First-principles data

Q: What does r2SCAN give for ScZr2B4C [R-3m]?
A: The electrical resistivity at 300 K is 17.0 micro-ohm cm.